{"compound": "oxygen vacancy in amorphous gallium–zinc oxide (Ga:Zn atomic ratio 1:5)", "system": "28 sampled sites that can trap electrons, Fermi level at the conduction band minimum", "method": "DD-PBE0", "remark": "a learned potential made the glass; not checked against measurements", "percentage of sites whose stable charge state is +2 [%]": 4}
{"compound": "oxygen vacancy in amorphous indium–magnesium oxide (In:Mg atomic ratio 5:1)", "system": "20 sampled sites that can trap electrons, Fermi level at the conduction band minimum", "method": "r2SCAN", "remark": "a learned potential made the glass; not checked against measurements", "percentage of sites whose stable charge state is +2 [%]": 100}
{"compound": "oxygen vacancy in amorphous indium–tin oxide (In:Sn atomic ratio 9:1)", "system": "20 sampled sites that can trap electrons, Fermi level at the conduction band minimum", "method": "DD-PBE0", "remark": "a learned potential made the glass; not checked against measurements", "percentage of sites whose stable charge state is +2 [%]": 95, "percentage of sites whose stable charge state is 0 [%]": 5}
{"compound": "oxygen vacancy in 4:1:1 amorphous In-Ga-Zn oxide (In:Ga:Zn cation ratio)", "system": "23 sampled sites that can trap electrons, Fermi level at the conduction band minimum", "method": "HISS", "remark": "a learned potential made the glass; not checked against measurements", "percentage of sites whose stable charge state is +2 [%]": 61, "percentage of sites whose stable charge state is 0 [%]": 39}
{"compound": "oxygen vacancy in 1:1:2 amorphous In-Ga-Zn oxide (In:Ga:Zn cation ratio)", "system": "32 sampled sites that can trap electrons, Fermi level at the conduction band minimum", "method": "HISS", "remark": "a learned potential made the glass; not checked against measurements", "percentage of sites whose stable charge state is +2 [%]": 12}